Within RPBE, a Ge monomer on Ni(100) is found to have a distance to the closest Ni atom at the energetically most favorable site of 2.38 Å, a perpendicular height over the clean surface's highest atom, in the most favorable site of 1.59 Å, a Bader charge in the ground-state adsorption site of 0.16 e and an adatom local spin magnetic moment, magnitude, by Hirshfeld analysis at the energetically most favorable site of 0.08 μ_B.